Computed values

compound & symmetry & system & theory & remark & result \\
\hline
ScZrGa$_4$ & F-43m & - & PBEsol & - & isotropically averaged Drude plasma energy 2.399 eV; ρ$_{0λ}$ averaged over transport directions 27.06 10⁻¹⁶ Ω m²; ν (Hill average) 0.215; speed of sound (longitudinal, polycrystalline) 5.548 km s⁻¹; transverse elastic wave velocity in the polycrystal 3.343 km s⁻¹; Debye temperature (elastic) 430.1 K \\
In$_5$Ge & Cmmm & lattice fixed to that of In$_5$Sn & r2SCAN & doubtful: a control may not isolate what it is meant to, or may not be quite as described & isotropically averaged Drude plasma energy 7.966 eV; ρ$_{0λ}$ averaged over transport directions 9.368 10⁻¹⁶ Ω m² \\
Ga$_2$NP & P3m1 & +2.4% (10-10) biaxial strain & PBEsol & - & isotropically averaged Drude plasma energy 1.987 eV; ρ$_{0λ}$ averaged over transport directions 70.11 10⁻¹⁶ Ω m²; E$_{strained}$ − E$_{unstrained}$ 11.78 meV atom⁻¹; half-trace of the in-plane stress tensor (compression negative) 4.984 GPa \\
YPtNi & Imma & - & r2SCAN & - & isotropically averaged Drude plasma energy 3.232 eV; ρ$_{0λ}$ averaged over transport directions 19.77 10⁻¹⁶ Ω m² \\
Zn$_3$Al & R-3m & lattice fixed to that of Au$_3$Al & PBEsol & - & isotropically averaged Drude plasma energy 9.891 eV; in-plane Drude plasma frequency 10.47 eV; ħω_p,c 8.615 eV; ρ$_{0λ}$ averaged over transport directions 7.062 10⁻¹⁶ Ω m²; product of resistivity and electron mean free path in the ab plane 6.469 10⁻¹⁶ Ω m²; ρ × λ parallel to the c axis 8.649 10⁻¹⁶ Ω m² \\
Mg$_4$RhNi & I422 & - & r2SCAN & - & isotropically averaged Drude plasma energy 5.690 eV; in-plane Drude plasma frequency 6.201 eV; ħω_p,c 4.497 eV; ρ$_{0λ}$ averaged over transport directions 12.06 10⁻¹⁶ Ω m²; product of resistivity and electron mean free path in the ab plane 10.28 10⁻¹⁶ Ω m²; ρ × λ parallel to the c axis 18.50 10⁻¹⁶ Ω m² \\
Zr$_2$VAlN$_2$ & Imm2 & - & PBEsol & - & isotropically averaged Drude plasma energy 3.190 eV; ρ$_{0λ}$ averaged over transport directions 13.97 10⁻¹⁶ Ω m² \\
HfRuRhIn & F-43m & - & PBEsol & - & isotropically averaged Drude plasma energy 2.306 eV; ρ$_{0λ}$ averaged over transport directions 54.97 10⁻¹⁶ Ω m²; ν (Hill average) 0.288; speed of sound (longitudinal, polycrystalline) 5.139 km s⁻¹; transverse elastic wave velocity in the polycrystal 2.803 km s⁻¹; Debye temperature (elastic) 367.4 K \\
LaAuGe$_2$ & R-3m & - & r2SCAN+rVV10 & doubtful & isotropically averaged Drude plasma energy 3.105 eV; in-plane Drude plasma frequency 3.272 eV; ħω_p,c 2.741 eV \\
LaIrP & P63/mmc & - & r2SCAN & - & isotropically averaged Drude plasma energy 4.636 eV; in-plane Drude plasma frequency 5.307 eV; ħω_p,c 2.856 eV; ρ$_{0λ}$ averaged over transport directions 11.88 10⁻¹⁶ Ω m²; product of resistivity and electron mean free path in the ab plane 9.750 10⁻¹⁶ Ω m²; ρ × λ parallel to the c axis 21.06 10⁻¹⁶ Ω m² \\
HfZrPd$_2$ & Pmmm & lattice fixed to that of HfZrAu$_2$ & PBEsol & doubtful & isotropically averaged Drude plasma energy 5.942 eV \\
HfTiSi & I4/mmm & - & PBEsol & doubtful & isotropically averaged Drude plasma energy 4.168 eV; ħω_p,c 4.123 eV \\
Au2Cu2In & C2/m & - & PBEsol & doubtful & isotropically averaged Drude plasma energy 8.077 eV \\
Ba2AgCu2 & R-3m & - & r2SCAN & - & isotropically averaged Drude plasma energy 3.008 eV; in-plane Drude plasma frequency 3.356 eV; ħω_p,c 2.150 eV; ρ$_{0λ}$ averaged over transport directions 25.53 10⁻¹⁶ Ω m²; product of resistivity and electron mean free path in the ab plane 22.07 10⁻¹⁶ Ω m²; ρ × λ parallel to the c axis 37.15 10⁻¹⁶ Ω m² \\
W$_4$Ag & I4/m & - & r2SCAN & - & isotropically averaged Drude plasma energy 4.604 eV; in-plane Drude plasma frequency 4.268 eV; ħω_p,c 5.211 eV; ρ$_{0λ}$ averaged over transport directions 10.59 10⁻¹⁶ Ω m²; product of resistivity and electron mean free path in the ab plane 12.40 10⁻¹⁶ Ω m²; ρ × λ parallel to the c axis 8.194 10⁻¹⁶ Ω m² \\
TaNiP & P-6m2 & - & PBEsol & doubtful & isotropically averaged Drude plasma energy 1.811 eV; in-plane Drude plasma frequency 1.789 eV \\